First-principles data

r2SCAN+rVV10 predicts that initially bare tetragonal SrTiO3(001), SrO-ended, after replacing 2.5 O per nm² by 2 Br each (1.21 nm² cell) (remark: a rebuilt layer, which a real surface needn't reach; from a provisional projection) has a mean pre-modification ICOHP of the unbroken back bonds to O for a lifted surface Sr atom that binds 4 added Br of -0.74 eV and an average ICOHP(Sr–O) after modification over the back bonds that remain intact for a lifted surface Sr bound to 4 added Br of -1.04 eV.